Simulation summary

gas-phase reaction Pt(MeCp)Me3 + H2 → Pt(MeCp)HMe2 + CH4 | CCSD(T)//PBE0-D3(BJ) (remark: not checked against measurements) | reaction enthalpy ΔHr at T = 298 K: -66.7 kJ mol⁻¹
gaseous ReOF5⁺, doublet, cation of: pentafluorooxorhenium | ωB97X-D3(BJ) | Hirshfeld charge on Re: 1.13 e | Hirshfeld charge on O: -0.03 e | lowest F Hirshfeld atomic charge: -0.06 e | maximum Hirshfeld partial charge among the F atoms: 0.16 e | Hirshfeld spin density on Re: 0.01 | Hirshfeld spin density on O: 0.00
rutile SnO2 (space group P42/mnm), Ga-on-Sn substitution, lowest formation energy configuration for each q | DD-r2SCAN (remark: the supercell may bias an open shell's anisotropy; not checked against measurements) | lowest principal value of the force dipole tensor at defect charge q = +1, Fermi level at the top of the valence band (positive when it dilates the crystal): -12.8 eV | intermediate principal value of the force dipole tensor (elastic dipole, positive for dilation of the crystal) in the +1 charge state, EF at the valence band top: -3.8 eV | P1 in the +1 charge state for EF = Ev (elastic dipole principal values ordered P1 ≥ P2 ≥ P3, positive for dilatation of the crystal): 8.8 eV
single N-for-O substitution in an amorphous oxide with cation composition In:Ga:Zn = 10:1:1, charge +1, as N bonded to an O, with O bonded to Zn at 2.03 Å, In at 2.11 Å, and N bonded to In at 2.12 Å, In at 2.18 Å, In at 2.36 Å | DFT-r2SCAN (remark: a learned potential made the glass) | d(O–N): 1.555 Å | highest local vibrational mode frequency of the defect (harmonic, frozen host): 720 cm-1 | Bader effective charge of that O: -0.89 e | Bader effective charge of that N: -0.88 e
single gas-phase pair of neutral Fe and Xe atoms, lowest state found, impact parameter b = 0, vs. Ecm | scalar-relativistic LDA (remark: not checked against measurements) | closest-approach distance at 1000 eV: 0.621 Å | closest-approach distance at 3000 eV: 0.4467 Å
one added water molecule (whole or as two hydroxyls) in amorphous In-Ga oxide (In:Ga = 2:1), at a site beside a void where it rests at charge 0 as a whole molecule, with O bonded to In at 2.39 Å | HSE06 (relaxed in HSE06) (remark: a learned potential made the glass; not checked against measurements, and a related check on crystals missed; one site in one model) | ΔE(molecule → 2 OH): 0.02 eV
homogeneous gas-phase protolytic reaction between SiBr4 and HCl producing SiBr3Cl and HBr | ωB97X-D3(BJ) | activation entropy ΔS‡ at 298 K and 1 bar for the singlet pathway from isolated reactants: -130.4 J/(mol K) | ZPE correction to the singlet barrier height measured from the isolated reactants: -1.4 kJ mol⁻¹
FE-phase ZrO2 (Pca21) with [Y] = 6.25% of cation sites, compensating [V_O] = 1.56% of O sites and the dopants filling consecutive cation c-planes one by one, σ = 0, Zr30Y2O63 cell, uniform +P → tetragonal → −P switching | DFT-r2SCAN (remark: not checked against measurements) | barrier height for polarization switching: 20.4 meV per formula unit | energy of the switched state referenced to the as-built state, dopants staying on the same sites: 6.4 meV per formula unit
a-InGaZnO4 (cooling rate 3 K/ps), hydroxyl's H at interstitial H (charge -1; with two electrons trapped on metals) | HSE06 on r2SCAN geometries (remark: such values missed their lab check, which had only other elements; a learned potential made the glass; some sites may ionize in a larger cell; some sites aren't minima in HSE06; most sites include a lasting rearrangement of the glass; most sites are probably less stable than at charge +1) | mean magnitude of the ²H quadrupolar coupling constant C_Q over 28 sites: 0.237 MHz | lower end of the range of ²H C_Q magnitudes at 28 sites: 0.136 MHz | largest ²H NMR quadrupolar coupling magnitude C_Q in a set of 28 sites: 0.313 MHz | 1σ dispersion in the magnitude of C_Q (e²qQ/h) for ²H over 28 sites: 0.048 MHz | magnitude of the ²H NQCC C_Q, 3-site average for O–H groups bound through O to 1 Ga and 1 Zn: 0.228 MHz | magnitude of the ²H NQCC C_Q, 3-site average for O–H groups bound through O to 2 In and 1 Zn: 0.225 MHz
transfer of the cyclic CCHCHCHCHCH ligand from adsorbed Mo(cyclo[CCHCHCHCHCH])(C6H6) to the Mo(111) surface, giving Mo(C6H6)* and cyclo[CCHCHCHCHCH]* | optB88-vdW//rev-vdW-DF2 (remark: the same calculation in rev-vdW-DF2 missed its lab check) | energy barrier for the surface reaction from the adsorbed initial state: 0.35 eV
Rh (space group Fm-3m), Ru on Rh's site at the intrinsic stacking fault on (111) | DFT-r2SCAN (remark: not checked against measurements) | segregation energy at the site closest to the fault plane (negative = bound): -0.052 eV
adsorbed cyclo-C(CH2CH3)(O)CCHCHCH on the (10-15) surface of ruthenium | optB88-vdW//rev-vdW-DF2 (remark: the same calculation in rev-vdW-DF2 missed its lab check) | ΔEf (vs. CH4(g), H2O(g), H2(g)): 5.51 eV
a 6-atom Ir cluster on bare monoclinic HfO2(-111), lowest form found, unreacted with the surface | rev-vdW-DF2 (remark: the same calculation in r2SCAN+rVV10 missed its lab check; rests on an intact structure that is metastable against reacting with the surface) | −E_form per atom of the adsorbed cluster, relative to isolated adatoms (positive = stable): 2.28 eV | energy cost of splitting off one atom as an isolated adatom: 2.64 eV | energy per metal atom referenced to the bulk phase of the metal: 2.36 eV | average binding energy per atom of the supported cluster, free-atom reference (positive = bound): 5.35 eV | energy required to break up into separate 4- and 2-atom clusters on the surface: 2.90 eV | energy required to break up into separate 3- and 3-atom clusters on the surface: 2.64 eV
diamond cubic Si (space group Fd-3m), defect pair of S on a lattice site and F at an interstitial site, lowest formation energy configuration for each q | DFT-HSE06 | formation energy relative to the unstrained crystal at -1.5% hydrostatic volume strain, charge +1, Fermi energy at the valence band edge: 104 meV | formation energy relative to the unstrained crystal at +1.5% hydrostatic volume strain, charge +1, Fermi energy at the valence band edge: -104 meV | strain-induced shift in formation energy for the lowest-energy defect orientation, uniaxial stress along [110], -1% strain, q = +1, EF = E_VBM: 40 meV
elementary step CH3C(CH3)NCHC* + * → CH3C(CH2)NCHC* + H* on NiSi2(111) with Si termination | r2SCAN+rVV10//rev-vdW-DF2 (remark: not checked against measurements) | ΔEr (each adsorbed species calculated separately): -0.08 eV
gas-phase reaction InCl2(NMe2) → InHCl2 + MeN=CH2 | PBE0-D3(BJ) | magnitude of the imaginary frequency at the transition state: 890 cm-1 | transition-state C-H bond length (bond being broken): 1.613 Å | transition-state In-N bond length (bond being broken): 2.197 Å | length of the incipient In-H bond at the first-order saddle point: 1.916 Å
gas-phase reaction AlMe2(iPr) → AlHMe2 + propene | ωB97M-V//PBE0-D3(BJ) (remark: not checked against measurements) | reaction enthalpy ΔHr at T = 298 K: 99.7 kJ mol⁻¹ | Gibbs energy change on reaction at 298 K and 1 bar: 55 kJ mol⁻¹ | Gibbs energy change on reaction at 500 K and 1 bar: 22 kJ mol⁻¹ | Gibbs energy change on reaction at 700 K and 1 bar: -9 kJ mol⁻¹
amorphous In2O3 (a-In2O3), O atom (bonded to 3 In at 1.99 to 2.11 Å), sample 3, generated by quenching, no defect introduced | LAK on r2SCAN geometries (remark: such values missed their lab check; a learned potential made the glass) | C_Q(¹⁷O): 4.61 MHz
pristine Cu(111), Si atom (in Cl5Si2; bonded to 3 Cl and Si) of reacted Si2Cl6 (split into Cl5Si2 (on Cu) and Cl (on Cu)), at a coverage of 1.14/nm² | RPBE ΔSCF on r2SCAN+rVV10 geometries (remark: its lab check passed, but had no case like this; other products may be lower) | Si 2p3/2 core-level binding energy relative to EF (calibrated against one experimental peak): 101.98 eV
gaseous 4-MeC6H4NH2, name: 4-methylaniline | CCSD(T)//ωB97X-D3(BJ) | ionization energy without geometry relaxation: 7.79 eV | adiabatic ionization energy (AIE): 7.45 eV
gaseous WF4(OH), name: tetrafluoro(hydroxo)tungsten | PBE0-D3(BJ)//ωB97X-D3(BJ) (remark: not checked against measurements) | ionization energy without geometry relaxation: 9.23 eV | adiabatic ionization energy (AIE): 8.45 eV | VEA: 1.27 eV
gas-phase dissociation Sn(OH)(dmap) → Sn(OH) + dmap, dmap: 1-dimethylamino-2-propoxo | PBE0-D3(BJ)//ωB97X-D3(BJ) (remark: not checked against measurements) | BDE(0 K): 3.94 eV
a-InGaZnO (In:Ga:Zn = 1:3:6), O atom (bonded to 2 Ga and 1 Zn; 3.16 Å from the defect) at an O vacancy holding two H (charge 0; as two H on metals; the missing O was bonded to 1 In, 1 Ga and 1 Zn; nearest metals Ga at 2.2 Å, Zn at 2.2 Å, In at 2.3 Å, Zn at 3.3 Å and Zn at 3.5 Å) | HSE06 on r2SCAN geometries (remark: such values missed their lab check; a learned potential made the glass) | C_Q(¹⁷O): 5.08 MHz
the reaction HCOOH* → HCOO* + H* on Ir(111) | r2SCAN+rVV10//rev-vdW-DF2 (remark: not checked against measurements) | ΔEr (each adsorbed species calculated separately): -0.78 eV